{"formula": "tetragonal Ni3Pt4Cu", "sg": "P4/mmm, #123", "xc": "optB88-vdW", "density of states within about 0.2 eV of the Fermi energy [states/eV per atom]": 1.429, "spin polarization ratio near the Fermi energy [%]": -38.76, "maximum site-projected spin moment [Bohr magnetons]": 0.639}
{"formula": "trigonal Ge2Bi2S5", "sg": "P-3m1, #164", "xc": "LDA", "onset energy of strong light absorption (abs. coeff. 10/μm) [eV]": 1.355, "reflectance (589 nm) [%]": 55.53, "real part of the complex refractive index at 589 nm": 5.967, "optical extinction coefficient at a wavelength of 589 nm": 2.266, "real part of the complex refractive index at 193 nm": 0.959, "optical extinction coefficient at a wavelength of 193 nm": 1.549}
{"formula": "CuBiS", "sg": "P1", "xc": "r2SCAN+D3(BJ)-ATM", "average volume per atom [Å3/atom]": 23.3}
{"formula": "Ca2BiI", "sg": "R-3m", "xc": "LDA", "harmonic mean of the directional hole effective masses [m0]": 0.337, "Hill-averaged shear modulus GH [GPa]": 17.76, "isotropic Young's modulus in the Voigt–Reuss–Hill (VRH) scheme [GPa]": 44.69, "elastic constant C11 [GPa]": 57.32, "elastic constant C12 [GPa]": 19.34}